Simulation summary

compound & symmetry & method & formation energy [eV/atom] & measured \\
\hline
C$_{6}$H$_{17}$Cl$_{3}$GeO$_{2}$P$_{2}$ & P$\bar{1}$ & r²SCAN+rVV10 & -0.5 & - \\
LaPdZn$_{3}$ & P6$_{3}$/mmc & DFT-r2SCAN & -0.5 & - \\
Mg$_{6}$ZnGa & I4/mmm & DFT-r2SCAN & 0.0 & - \\
Sc$_{3}$TiSn$_{2}$N$_{2}$ & P3m1 & DFT-r2SCAN & -1.3 & - \\
La$_{5}$FeAg$_{2}$ & Pbam & DFT-r2SCAN & -0.1 & - \\
KCrH$_{2}$F$_{6}$ & C2/c & r²SCAN+U & -2.5 & - \\
K2ZnP4O12 & Cc & DFT-r2SCAN & -2.3 & - \\
PdAuS$_{2}$ & R$\bar{3}$m & DFT-r2SCAN & -0.2 & - \\
SrPd2Cu3 & P6/mmm & DFT-r2SCAN & -0.3 & - \\
Ti$_{3}$MoNi & Cmcm & DFT-r2SCAN & -0.2 & - \\
V$_{4}$Cr$_{3}$Pt & P4/mmm & DFT-r2SCAN & -0.2 & - \\
Na$_{4}$Sc$_{3}$AlO$_{8}$ & R$\bar{3}$m & DFT-r2SCAN & -3.0 & - \\
TiAuAl & F$\bar{4}$3m & DFT-r2SCAN & -0.5 & - \\
MgPTe$_{3}$ & C2/m & r²SCAN+rVV10 & -0.4 & - \\
NbPd$_{4}$Cu & C2/m & DFT-r2SCAN & -0.3 & - \\
Sr4Cu3Zn & Pmm2 & DFT-r2SCAN & -0.1 & - \\
V5Ga4 & P63/mcm & DFT-r2SCAN & -0.3 & - \\
CuCo$_{4}$InSe$_{8}$ & F$\bar{4}$3m & DFT-r2SCAN & -0.4 & - \\
SrZrAs$_{2}$ & R3m & r²SCAN+rVV10 & -1.3 & - \\
FrLi$_{2}$Te$_{2}$ & P4/nmm & r²SCAN+rVV10 & -1.1 & - \\
Ni$_{2}$CoSe$_{4}$ & Cm & DFT-r2SCAN & -0.3 & - \\
Ca$_{2}$NiPd$_{3}$As$_{4}$ & P$\bar{4}$m2 & DFT-r2SCAN & -0.7 & - \\
TiBr2 & P63mc & r²SCAN+U+rVV10 & -1.5 & TiBr2 (CdI2 type, P-3m1): formation enthalpy -398 kJ/mol, or -1.37 eV/atom \\
InNb(PO$_{4}$)$_{2}$ & C2/m & DFT-r2SCAN & -2.4 & - \\